Simulation summary

Co2Rh9Ir [#123] by r²SCAN → ħω_p 4.58 eV, Fermi-surface rms average of v_F 3.43 ×10⁵ m/s, ρ_0λ product 8.84 ×10⁻¹⁶ Ω m², lowest plasma frequency ω_p 3.18 eV, plasma frequency along the direction where it is highest 5.15 eV, figure of merit ρλ along the optimal transport axis 7.21 ×10⁻¹⁶ Ω m²
Ti3Nb3Al2 [#47] by r²SCAN → ħω_p 3.31 eV, Fermi-surface rms average of v_F 3.07 ×10⁵ m/s, ρ_0λ product 14.8 ×10⁻¹⁶ Ω m², lowest plasma frequency ω_p 2.45 eV, plasma frequency along the direction where it is highest 4.11 eV, figure of merit ρλ along the optimal transport axis 9.40 ×10⁻¹⁶ Ω m²
Y2Ag3 [Fdd2] by r²SCAN → ħω_p 2.76 eV, Fermi-surface rms average of v_F 2.65 ×10⁵ m/s, ρ_0λ product 18.8 ×10⁻¹⁶ Ω m², lowest plasma frequency ω_p 2.60 eV, plasma frequency along the direction where it is highest 2.93 eV, figure of merit ρλ along the optimal transport axis 16.3 ×10⁻¹⁶ Ω m²
Ti4AgZn5 [#123] by r²SCAN → ħω_p 4.20 eV, Fermi-surface rms average of v_F 4.92 ×10⁵ m/s, ρ_0λ product 14.5 ×10⁻¹⁶ Ω m², lowest plasma frequency ω_p 2.07 eV, plasma frequency along the direction where it is highest 4.92 eV, figure of merit ρλ along the optimal transport axis 10.6 ×10⁻¹⁶ Ω m²
Nb3Rh2Ir [P4/mmm] by r²SCAN → ħω_p 7.21 eV, Fermi-surface rms average of v_F 6.33 ×10⁵ m/s, ρ_0λ product 6.31 ×10⁻¹⁶ Ω m², lowest plasma frequency ω_p 6.81 eV, plasma frequency along the direction where it is highest 7.40 eV, figure of merit ρλ along the optimal transport axis 5.88 ×10⁻¹⁶ Ω m²
Y5PtAu2 [#55] by r²SCAN → ħω_p 2.25 eV, Fermi-surface rms average of v_F 2.39 ×10⁵ m/s, ρ_0λ product 26.5 ×10⁻¹⁶ Ω m², lowest plasma frequency ω_p 1.62 eV, plasma frequency along the direction where it is highest 2.74 eV, figure of merit ρλ along the optimal transport axis 22.0 ×10⁻¹⁶ Ω m²
Mg4BiSbN [#63] by r²SCAN → ħω_p 3.06 eV, Fermi-surface rms average of v_F 4.25 ×10⁵ m/s, ρ_0λ product 24.2 ×10⁻¹⁶ Ω m², lowest plasma frequency ω_p 2.66 eV, plasma frequency along the direction where it is highest 3.29 eV, figure of merit ρλ along the optimal transport axis 21.2 ×10⁻¹⁶ Ω m²
BaAu8Bi3 [#156] by r²SCAN → ħω_p 2.84 eV, Fermi-surface rms average of v_F 5.51 ×10⁵ m/s, ρ_0λ product 35.5 ×10⁻¹⁶ Ω m², lowest plasma frequency ω_p 2.54 eV, plasma frequency along the direction where it is highest 2.98 eV, figure of merit ρλ along the optimal transport axis 32.6 ×10⁻¹⁶ Ω m²
MgPd5Te [#123] by r²SCAN → ħω_p 3.35 eV, Fermi-surface rms average of v_F 4.83 ×10⁵ m/s, ρ_0λ product 25.3 ×10⁻¹⁶ Ω m², lowest plasma frequency ω_p 2.96 eV, plasma frequency along the direction where it is highest 4.03 eV, figure of merit ρλ along the optimal transport axis 21.7 ×10⁻¹⁶ Ω m²
PdNTe [#14] by r2SCAN+rVV10 → ħω_p 2.71 eV, Fermi-surface rms average of v_F 5.00 ×10⁵ m/s, ρ_0λ product 40.1 ×10⁻¹⁶ Ω m², lowest plasma frequency ω_p 0.13 eV, plasma frequency along the direction where it is highest 3.50 eV, figure of merit ρλ along the optimal transport axis 23.2 ×10⁻¹⁶ Ω m²
Ba2MgAu3Zn4 [#115] by r²SCAN → ħω_p 4.63 eV, Fermi-surface rms average of v_F 6.50 ×10⁵ m/s, ρ_0λ product 15.8 ×10⁻¹⁶ Ω m², lowest plasma frequency ω_p 3.35 eV, plasma frequency along the direction where it is highest 5.16 eV, figure of merit ρλ along the optimal transport axis 13.0 ×10⁻¹⁶ Ω m²
C20H20F6PS12 [#1] by r2SCAN+rVV10 → ħω_p 0.68 eV, Fermi-surface rms average of v_F 1.44 ×10⁵ m/s, ρ_0λ product 160 ×10⁻¹⁶ Ω m², lowest plasma frequency ω_p 0.03 eV, plasma frequency along the direction where it is highest 1.15 eV, figure of merit ρλ along the optimal transport axis 55.9 ×10⁻¹⁶ Ω m²